CHC(C)O* dissociation into CCO* and CH* on the Al/Ru-terminated RuAl(110) surface by rev-vdW-DF2 (remark: not checked against measurements) -> energy of reaction with all species adsorbed separately -0.80 eV
Cu substituting for Ta at the (11-22) twin boundary in WC-type TaN, one solute atom per 0.84 nm² by GGA-PBEsol (remark: not checked against measurements) -> Rice-Wang embrittlement energy per solute atom, signed negative for embrittlers and positive for cohesion enhancers, solute at its lowest-energy site on either fracture surface -0.92 eV
hexagonal La2O3 (space group P-3m1), O-site vacancy next to O-site F, charge -3, spin 1, on the O site with 6 La at a mean 2.73 Å and the O site with 4 La at a mean 2.39 Å, about C1 symmetry, nucleus: La with 6 O at 2.31 to 2.72 Å and 1 F at 2.95 Å, 3.83 Å from the atom with the most spin by HSE06 hybrid DFT (remark: hardly checked against measurements for such a metal; the ground state is unsure; the orbital term is left out, and may be large; the isotropic part lacks core polarization) -> ¹³⁹La A-tensor principal component (smallest in magnitude) 103 MHz, intermediate-magnitude principal value of the HFC tensor A(¹³⁹La) 103 MHz, principal ¹³⁹La hyperfine coupling of largest magnitude 140 MHz
bare GaN(10-10), ordered monolayer of the phosphonic acid C8H19O3P (R-PO(OH)2 → RPO3H* + H*, R = octyl, H* on a surface anion) by optB88-vdW on rev-vdW-DF2 geometries (remark: not checked against measurements; a small difference, which magnifies errors; at one density or more, protons moved, so the layer isn't quite the equation's product) -> energy change per molecule added on taking the packing density from 2.43 to 3.04 per nm² (negative if energy is released) -6.5 eV, energy change per molecule added on taking the packing density from 3.04 to 4.06 per nm² (negative if energy is released) -2.8 eV
Ir(CH2CHCH)_ads on iridium (100) by rev-vdW-DF2 -> q_Bader(ads) -0.13 e, adsorbate-induced work function change, one adsorbate per 1.19 nm² -0.76 eV, wavenumber of the stiffest harmonic adsorbate mode 3077 cm^-1
monoclinic ZrO2, Zr-site Mn, charge -1, spin 2, about C1 symmetry, nucleus: O with 3 Zr at 2.09 to 2.19 Å and 1 Mn at 2.28 Å, 2.28 Å from the atom with the most spin by PBEsol on HSE06 geometries -> Fermi contact hyperfine coupling a_iso of ¹⁷O -11.5 MHz, ¹⁷O dipolar hyperfine coupling T (A∥ = a_iso + 2T) -1.75 MHz, nuclear quadrupole coupling constant of ¹⁷O -1.12 MHz, Voronoi atomic spin population ρ 0.055 electrons
Al(CH3)2Cl on Al3Ta(110) with Al termination and an Br precoverage of 7.2 per nm², 1.4 nm² cell by r2SCAN+rVV10//rev-vdW-DF2 (remark: the same calculation in rev-vdW-DF2 missed its lab check on clean surfaces; the surface itself rearranges; the layer rearranges into a lower form than its reference; may include a further rebuilding of the surface) -> chemisorption or physisorption energy (negative if bound) -0.62 eV
hexagonal NbB2 (space group P6/mmm), Ge diffusion via vacancies, on Nb's site, paired with a vacancy of Nb by PBEsol on r2SCAN geometries (remark: the same calculation in r2SCAN missed its lab check; an upper bound) -> activation energy of diffusion at a fixed vacancy concentration 4.55 eV
polar Pca2₁ ZrO2 with cation-site fractions of 3.12% Ba and 3.12% Mo, stress-free, one quasi-random Zr30BaMoO64 cell, uniform polarization reversal with the polar and spacer layers swapping roles by HSE06 on r2SCAN+rVV10 geometries -> calculated band gap (at the transition state) 3.37 eV
Hf2Si2O5N2 with an amorphous structure, reaction Si-O + H2 → Si-H + H-O of one molecule with one Si-O bond, at one 1.61 Å bond picked for a low transition state, with the attacked Si bonded to 3 O and 1 N, and the leaving O to 1 Si and 1 Hf at an angle of 97° to the bond by r2SCAN+rVV10 (remark: this method missed its lab check on reaction energies; a learned potential made the glass; other bonds change too; the search is unsure in glasses with a metal; the attacked bond doesn't fully break) -> ΔG of reaction at 25 °C, 1 bar per gas 1.53 eV, ΔG of reaction at 400 °C, 1 bar per gas 2.00 eV, ΔG of reaction at 900 °C, 1 bar per gas 2.64 eV
a-InZnO (In:Zn = 2:1), In atom (neighbours O at 2.05, 2.12, 2.14, 2.27 and 2.45 Å; H at 1.87 Å; nearest metal Zn at 3.25 Å; 1.87 Å from the defect) at an O vacancy holding two H (charge +2; as one H on metal and a hydroxyl; the missing O was bonded to 4 In; nearest metals In at 1.9 Å, In at 2.0 Å, In at 2.4 Å, In at 2.6 Å and In at 3.3 Å) by r2SCAN ΔSCF (remark: not checked against measurements; a learned potential made the glass; includes a lasting rearrangement of the glass; without the cell's charged background, about 0.2 eV higher per unit of positive charge) -> E_B(In 3d) − ⟨E_B(In 3d, defect-free film)⟩ -0.33 eV
gaseous Si(allyl)Me3, name: (allyl)trimethylsilane by binary-encounter-Bethe (BEB) theory on G0W0 levels//ωB97X-D3(BJ) (remark: not checked against measurements) -> E(σ_max) for electron-impact ionization 69 eV
fluorinated anatase TiO2(101), with 10.3 F per nm², reaction Ti(NH3)* + 4 F* → Ti vacancy + TiF4(NH3)(g) at a top Ti atom (originally bonded to 4 O and 2 F), 1.16 nm² cell by r2SCAN+rVV10 (remark: not checked against measurements) -> ΔE_des of the etch product 3.47 eV
the reaction SiCl4* → SiCl3* + Cl* on Si-terminated tetragonal WSi2(112) precovered with 4.0 N(CH3)2 per nm², 1.24 nm² cell by rev-vdW-DF2 (remark: this method missed its lab check on clean surfaces' barriers; the barrier may be too low, as DFT didn't follow the whole path) -> transition-state energy relative to the adsorbed reactant 0.86 eV, transition-state level on the energy profile, with the gas-phase reactant as zero 0.50 eV
AlN in the NaCl (B1) structure containing 25% beryllium and 25% germanium on the metal sites, stress-free, one quasi-random Al24Be12Ge12N48 cell by HSE06 on r2SCAN+rVV10 geometries (remark: this method missed its lab check) -> calculated band gap (counting any defect levels) 3.31 eV
Si0.5Ge0.5(100)-(2×1), with one H on each dimer atom, N atom (in C4H12NSi; bonded to 2 C and Si) of the adsorbed product of the step Si-H* + SiH2(NEt2)2 → Si-SiH2(NEt2)* + HNEt2, coverage 0.82 per nm² by r2SCAN ΔSCF on r2SCAN+rVV10 geometries (remark: not checked against measurements; one random arrangement of the alloy; the product may have lower forms) -> core-level N 1s binding-energy shift relative to N bonded to 2 C and Si in gaseous SiH2(NEt2)2 -0.78 eV, initial-state part of the N 1s shift (relative to N bonded to 2 C and Si in gaseous SiH2(NEt2)2) 0.64 eV, final-state (screening) part of the N 1s shift (relative to N bonded to 2 C and Si in gaseous SiH2(NEt2)2) -1.42 eV
reaction MoCp2Cl2* → Mo(cyclo[CCHCHCHCH])CpCl2* + H* on Mo(110) precovered with 6.8 Cl per nm², 1.75 nm² cell by harmonic transition-state theory on optB88-vdW//rev-vdW-DF2 (remark: the same calculation in rev-vdW-DF2 missed its lab check on clean surfaces' barriers; an adsorbed state may be short-lived; may be too fast, as any rise to the separated fragments isn't counted) -> log10 of the forward rate coefficient in s⁻¹ at 200 °C 4.8, log10 of the forward rate coefficient in s⁻¹ at 300 °C 6.1, log10 of the forward rate coefficient in s⁻¹ at 400 °C 7.0
amorphous In-Ga oxide (In:Ga = 1:1), Ga atom (bonded to 4 O at 1.81 to 1.89 Å), defect-free, quenched sample 5 by HSE06 on r2SCAN geometries (remark: such values missed their lab check; a learned potential made the glass) -> NQCC C_Q for Ga-71 22.0 MHz
tetragonal TiAlN2 (space group I41/amd), V_N-mediated Ga_N diffusion, an ordered alloy by r2SCAN meta-GGA (remark: not checked against measurements) -> E_b(solute–vacancy), with E_b > 0 for attraction 1.11 eV
amorphous oxide with a metal composition of In:Ga:Zn = 1:3:2, Ga atom (bonded to 4 O; 3.69 Å from the defect) at interstitial H (charge -1; as H on metal; nearest metals Ga at 1.6 Å, Zn at 1.8 Å, Ga at 3.1 Å, In at 3.2 Å and Ga at 3.3 Å) by HSE06 on r2SCAN geometries (remark: such values missed their lab check; a learned potential made the glass; usually not the lowest form at this charge) -> NQCC C_Q for Ga-71 15.1 MHz
the reaction HfHCpN* → HfHN* + (Cp)* on Hf/N-terminated HfN(100) by harmonic transition-state theory on r2SCAN+rVV10//rev-vdW-DF2 (remark: the same calculation in rev-vdW-DF2 missed its lab check on barriers; DFT didn't follow the whole path) -> log10 of the forward rate coefficient in s⁻¹ at 200 °C -3.8, log10 of the forward rate coefficient in s⁻¹ at 300 °C -0.8, log10 of the forward rate coefficient in s⁻¹ at 400 °C 1.2, log10 of the backward rate constant in site⁻¹ s⁻¹ at 300 °C and unit coverages 5.7
the reaction NH3* → NH2* + H* on Al-terminated Ni2Al3(10-11) by rev-vdW-DF2 (remark: not checked against measurements) -> energy of reaction with all species adsorbed separately -0.94 eV
Ge (space group Fd-3m), ordered alloy with S substituting for 1 of 16 Ge atoms, neutral Ge15S cell of symmetry R3m, in tension along [111], other stresses relaxed by r2SCAN meta-GGA (remark: on a k-mesh that may miss the band edges) -> calculated HOMO–LUMO gap under 12.5% tensile strain (zero if the dopant introduces carriers) 0.00 eV, calculated HOMO–LUMO gap under 15% tensile strain (zero if the dopant introduces carriers) 0.00 eV, calculated HOMO–LUMO gap under 17.5% tensile strain (zero if the dopant introduces carriers) 0.00 eV, calculated HOMO–LUMO gap under 20% tensile strain (zero if the dopant introduces carriers) 0.00 eV, calculated HOMO–LUMO gap under 22.5% tensile strain (zero if the dopant introduces carriers) 0.00 eV
the gas-phase protolysis SiHCl2I + HI → SiHClI2 + HCl by CCSD(T)//ωB97X-D3(BJ) (remark: the same calculation in ωB97M-V missed its lab check on activation energies; its basis overbinds saddles with such heavy atoms, so the barrier is probably too low) -> singlet TS enthalpy relative to isolated reactants (T = 298 K) 166.6 kJ mol⁻¹
H-terminated Si(100)-(2×1) (one H per dimer atom), band of the antisymmetric C-H stretch of CH3 bonded to O (6 modes per cell) at the reacting site after the step Si-H* + Hf(OMe)4 → Si-Hf(OMe)3* + MeOH, 1.2 nm² cell by r2SCAN+rVV10 (remark: the product may have lower forms) -> d_avg of the bonds involved in the stretching mode 1.095 Å, Cartesian IFC between the bonded atoms in the bond direction 29.1 eV/Å²
InSb (space group F-43m) doped with 9.0×10²⁰ cm⁻³ Si occupying 6.25% of the In sublattice, periodic array of neutral dopants, at the undoped r2SCAN+rVV10 lattice, no spin-orbit coupling by LAK on r2SCAN geometries (remark: not checked against measurements) -> doped-to-undoped band velocity ratio at the Fermi surface, corrected for supercell band folding 0.98, spectral weight of the band crossing E_F after unfolding 73 %, Si-projected weight of the band at E_F 8.0 %, band weight on replaced host atom (undoped, at FS) 3.2 %
cubic Y2O3, Y-site Zr next to Y-site Ca, charge -1, spin 1/2, on the Y site with 6 O at a mean 2.28 Å and the Y site with 6 O at a mean 2.28 Å, about C1 symmetry, nucleus: Ca with 6 O at 2.35 to 2.44 Å, part of the defect, 3.57 Å from the atom with the most spin by PBEsol on HSE06 geometries -> calcium-43 NQCC -3.92 MHz, Voronoi atomic spin population ρ 0.001 electrons
clean Co(0001) single-crystal surface, ordered monolayer of the phosphonic acid C10H6F17O3P (R-PO(OH)2 → RPO3* + H2, R = 1H,1H,2H,2H-perfluorodecyl), 3.17 molecules per nm², 1 per cell by r2SCAN+rVV10 on rev-vdW-DF2 geometries (remark: not checked against measurements) -> grafting energy per molecule from the vapour onto the ungrafted surface (favourable when negative) -2.40 eV, work function of the bare surface 5.11 eV
Zn/Ti(0001) (single adatom, B step, triangular microfacet) by transition-state theory on r2SCAN+rVV10 with PBEsol's prefactor (remark: this method missed its lab check on barriers; the program warned about an electronic state) -> per-path rate constant for interlayer hopping down the step at 25 °C 13 s⁻¹, per-path rate constant for interlayer hopping down the step at 100 °C 2600 s⁻¹, per-path rate constant for interlayer hopping down the step at 250 °C 1e+06 s⁻¹, per-path rate constant for interlayer hopping down the step at 400 °C 2.8e+07 s⁻¹
amorphous Ga-Zn oxide (Ga:Zn = 2:1), Ga atom (bonded to 4 O; 3.89 Å from the defect) at an O vacancy holding two H (charge 0; as two H on metals; the missing O was bonded to 2 Ga and 1 Zn; nearest metals Ga at 1.7 Å, Zn at 1.8 Å, Ga at 2.1 Å, Ga at 3.0 Å and Ga at 3.3 Å) by r2SCAN meta-GGA (remark: such values missed their lab check; a learned potential made the glass) -> NQCC C_Q for Ga-71 9.3 MHz, EFG asymmetry parameter η 0.52
m-HfO2, O-site vacancy next to Hf-site Y, on the O site with 3 Hf neighbours at a mean 2.08 Å, net spin 0 μB at charge +1 and 1 μB at charge 0, in a metastable form at charge 0 by HISS (remark: the host also self-traps holes; such values missed their lab check) -> full width at half maximum of the emission band at 0 K for hole capture at charge 0 0.54 eV
single oxygen vacancy near the interface between (100)-oriented orthorhombic HfO2 and the amorphous SiO2 beneath it, 0.7 Å into the orthorhombic HfO2 from interface 1, total charge +2, reaction: H in the O vacancy + H on a nearby anion → the vacancy + H2 by r2SCAN + transition-state theory with a kT/h prefactor (remark: one path at one site in one model; not checked against measurements) -> log10(k_f/s⁻¹) with zero-point energy correction at 125 °C 1.4, log10(k_f/s⁻¹) with zero-point energy correction at 400 °C 6.3, log10 k_r (s⁻¹, ZPE-corrected, T = 125 °C) 10.6, log10 k_r (s⁻¹, ZPE-corrected, T = 400 °C) 11.8